Simulation summary

SrCaAu [Pnma] was studied in DFT-r2SCAN, where its states at the Fermi level equals 0.73 per eV per atom. Within DFT-r2SCAN, Y2Au2Sn3 [Cmcm] is found to have a states at the Fermi level of 0.30 per eV per atom. CoPd5Cu2 [I4/mmm] was studied in DFT-r2SCAN, where its states at the Fermi level equals 0.57 per eV per atom. AuZn3Ga [P2_1] was studied in DFT-r2SCAN, where its states at the Fermi level equals 0.26 per eV per atom. Within DFT-r2SCAN, BaMg2In3 [P6_3/mmc] is found to have a states at the Fermi level of 0.54 per eV per atom. HfNb5C4 [C2/m] was studied in DFT-r2SCAN, where its states at the Fermi level equals 0.37 per eV per atom. Within DFT-r2SCAN, PbV4Se8 [C2/m] is found to have a states at the Fermi level of 0.37 per eV per atom. Within DFT-r2SCAN, La3Pt13B2 [P6/mmm] is found to have a states at the Fermi level of 0.73 per eV per atom. BiSn4TeSe2 [P2/m] was studied in r²SCAN+rVV10, where its states at the Fermi level equals 0.45 per eV per atom. Ni8ZnSn2 [Immm] was studied in DFT-r2SCAN, where its states at the Fermi level equals 0.87 per eV per atom. Within DFT-r2SCAN, Ba2IrSi [P-3m1] is found to have a states at the Fermi level of 0.43 per eV per atom. Within r²SCAN+rVV10, EuPaAs2 [R-3m] is found to have a states at the Fermi level of 0.93 per eV per atom. Within DFT-r2SCAN, Sr3MgCu3 [Cmcm] is found to have a states at the Fermi level of 0.46 per eV per atom. Sr3Rh7Cu2 [R-3m] was studied in DFT-r2SCAN, where its states at the Fermi level equals 0.75 per eV per atom. LaScP [P4/nmm] was studied in DFT-r2SCAN, where its states at the Fermi level equals 0.40 per eV per atom. Within DFT-r2SCAN, Mg3Rh3In [R-3m] is found to have a states at the Fermi level of 0.29 per eV per atom.